DFT results

Formula & Symmetry & Case & Theory & Remark & Result \\
\hline
orthorhombic O₄Pr₄Se₃ & Amm2 & - & r2SCAN & - & ⟨ħω_LO⟩ 34 meV \\
tetragonal PPrS₄ & I4₁/acd & at a temperature of 600 K & r2SCAN & - & a-axis lattice thermal conductivity 1.2 W/mK; κ_ph ∥ b 1.2 W/mK; c-axis phonon thermal conductivity k_ph 1.2 W/mK \\
monoclinic ordered Mg₀.₅Zn₀.₅SiO₃ & C2/c & at a temperature of 300 K & r2SCAN & - & phonon frequency below which 50% of the heat is carried for a grain size of 100 nm 99 1/cm; phonon frequency below which 90% of the heat is carried for a grain size of 100 nm 366 1/cm \\
Sc2TiN3 & I4/mmm & - & r2SCAN & - & resistivity ρ at 300 K 19 μΩ-cm \\
monoclinic La₂MgO₆Sn & P2₁/c & conduction-band electrons & HSE06 + spin-orbit coupling & - & thermopower S with 1e+18 carriers/cm³ at 900 K -556 μV/K; thermopower S with 1e+19 carriers/cm³ at 900 K -359 μV/K; thermopower S with 1e+20 carriers/cm³ at 900 K -172 μV/K \\
Fe2P-type GePd₂ & - & - & HSE06 + spin-orbit coupling & - & Seebeck coefficient S (undoped, DOS scattering, 300 K) -3 μV/K; Seebeck coefficient S (undoped, DOS scattering, 600 K) -5 μV/K; Seebeck coefficient S (undoped, DOS scattering, 900 K) -8 μV/K \\
monoclinic silver fluorosilicate & C2/m & conduction-band electrons & HSE06 + spin-orbit coupling & - & (PF/τ)_max (300 K) 3.1 ×10¹⁰ W/(m K² s); (PF/τ)_max (600 K) 8.8 ×10¹⁰ W/(m K² s); (PF/τ)_max (900 K) 16 ×10¹⁰ W/(m K² s) \\
rhombohedral AlInO₆Zn₃ & R3m & at a temperature of 300 K & r2SCAN & - & phonon frequency below which 50% of the heat is carried for a grain size of 100 nm 105 1/cm; phonon frequency below which 90% of the heat is carried for a grain size of 100 nm 273 1/cm \\
hexagonal BGe₃Nb₅ & P6₃/mcm & - & r2SCAN & - & rate of change of the top mode's frequency with pressure 3.3 cm-1/GPa; γ_i of the highest-frequency mode 1.12; minimum mode Grüneisen parameter γ_min (ω ≥ 50 cm-1) 0.6; K 198 GPa \\
dmitryivanovite (monocalcium aluminate) & - & at a temperature of 300 K & r2SCAN & - & a-axis lattice thermal conductivity of a single 100 nm grain 2.1 W/mK; grain-interior phonon thermal conductivity parallel to b at 100 nm grain size 2.2 W/mK; single-grain lattice thermal conductivity κ_l (c axis, 100 nm grain) 2.4 W/mK \\
Mo2SeS3 & P-6m2 & - & r2SCAN + spin-orbit coupling & The undoped crystal's own electrons and holes change the coefficient by 10 μV/K or more up to 10¹⁹ per cm³ at 900 K, and the second set's often at heavier doping and lower temperature too. Those values hang on the gap, and on giving electrons and holes the same relaxation time. r2SCAN usually makes a gap too narrow & thermoelectric power of the undoped crystal at 600 K -167 μV/K; thermoelectric power of the undoped crystal at 900 K -122 μV/K \\
orthorhombic Cu₂GeS₂Se₂Zn & Pmn2₁ & - & r2SCAN & - & energy above the hull (EAH) 7 meV per atom; cohesion energy 3.51 eV atom⁻¹; mass density 5.03 g/cm³ \\
Mg2SnSiN4 & I-42m & at 600 K & r2SCAN & - & lattice component of thermal conductivity (κ_l) 21 W/mK; k_L (no isotope scattering) 23 W/mK; phonon thermal conductivity κ_ph in grains of size 100 nm 12 W/mK; thermal diffusivity of the lattice 7.0 mm²/s; isochoric heat capacity Cv 3.05 MJ/(m³ K); heat-capacity-weighted relative anharmonic linewidth (% of phonon frequency) 0.86 \\
InGaTiF6 & C2 & - & r2SCAN+U+rVV10 & - & nearest-neighbour Ti–F distance 1.86 Å; nearest-neighbour Ga–F distance 2.11 Å; nearest-neighbour In–F distance 2.44 Å \\
B2 CoFe & Pm3̄m & - & r2SCAN & - & α_V/3 at 100 K 3.7 ppm/°C; α_V/3 at 200 K 7.0 ppm/°C; α_V/3 at 300 K 8.0 ppm/°C; α_V/3 at 400 K 8.4 ppm/°C; α_V/3 at 500 K 8.5 ppm/°C; α_V/3 at 700 K 8.6 ppm/°C \\
Ge2ON2 & Cmc21 & holes & HSE06 + spin-orbit coupling & - & (PF/τ)_max (300 K) 12 ×10¹⁰ W/(m K² s); (PF/τ)_max (600 K) 26 ×10¹⁰ W/(m K² s); (PF/τ)_max (900 K) 35 ×10¹⁰ W/(m K² s) \\